DFT results

| formula | symmetry | theory | mean Bader charge (Fe) [e] | mean Bader charge (O) [e] | mean Bader charge (F) [e] |
|---|---|---|---|---|---|
| Fe$_{10}$OF$_{19}$ | P1 | r2SCAN+U | 1.64 | -1.21 | -0.80 |